Computed values

compound & system & method & remark & Zr 3d5/2 binding energy shift relative to the substrate peak [eV] \\
\hline
hydroxylated monoclinic ZrO2(-111), with 4.5 bridging OH per nm² & surface Zr atom (bonded to 6 O, and to O of the adsorbate; 1.8 Å below the adsorbate-free surface's top heavy atom) beside reacted acetylacetone (enol) (split into C5H7O2 (on Zr) and H (on O)), coverage 0.75 per nm² & HSE06 ΔSCF on r2SCAN+rVV10 geometries & its lab check passed, but had no case like this; other products may be lower; less sure for a transition metal in a compound & 0.13 \\